Computed values

Bi-doped 4H-SiC (P6₃mc, 1.56% of C sites substituted, 7.6×10²⁰ cm⁻³), periodic array of neutral dopants, site beside 4 Si (hexagonal), at the undoped r2SCAN lattice, a competing form, moved to the site beside 4 Si (quasi-cubic), site symmetry 3m / r2SCAN (remark: not checked against measurements) / excess energy over the preferred structure with the dopant on a site of 3m symmetry 0.05 eV / average Bi nearest-neighbor distance 2.355 Å / d_min(Bi–NN) 2.354 Å / longest Bi nearest-neighbor bond length 2.355 Å / off-site displacement of the bismuth atom 0.05 Å